DFT results

compound, system, theory, Al-Cl bond length in the transition state (breaking bond) [Å], magnitude of the TS imaginary frequency with the slab atoms held fixed [1/cm], net QTAIM charge on the adsorbate in the transition state [e], ZPE difference between transition state and initial state [eV]
AlH(CH3)2Cl(ads) → AlH(CH3)2(ads) + Cl(ads) on Al-terminated RuAl(100), -, rev-vdW-DF2, 3.47, 19, -1.17, 0.00
reaction Al(hfac)Cl2* → Al(hfac)Cl* + Cl* on Al-terminated θ-CuAl2(001), hfac: hexafluoroacetylacetonate, rev-vdW-DF2, 3.98, 49, -2.18, -0.01
the reaction AlBrCl* → AlBr* + Cl* on Al/Sc-terminated Al3Sc(111), -, rev-vdW-DF2, 3.09, 69, -0.76, -0.01
AlH(CH3)2Cl(ads) → AlH(CH3)2(ads) + Cl(ads) on Al-terminated Al3Ta(110), -, rev-vdW-DF2, 2.72, 62, -1.13, -0.02